HfZrO4 (Pc), Al on Hf's site next to La on Hf's site, an ordered alloy | DFT-HSE06 (remark: the host may rearrange around Al_Hf–La_Hf(+1)) | total spin moment for q = +1: 1 Bohr magnetons
orthorhombic LaAuSe2 (No. 57), (001) face, outermost layer a half-occupied layer of AuSe, subsurface LaSe | r2SCAN+rVV10 | average surface stress (f_xx + f_yy)/2 (positive in tension): -0.9 N/m